When NbV₂TiO₈ (Cmm2, No. 35) is calculated with WC (remark: doubtful: it includes the strain energy of another functional's geometry), the enthalpy of formation is -2.67 eV atom⁻¹.
We ran r²SCAN on Ni₃Co₄Fe₇ (P4/mmm, No. 123) (-2.25% [001] uniaxial strain) and found that its magnetic moment is 2.15 Bohr magnetons per atom.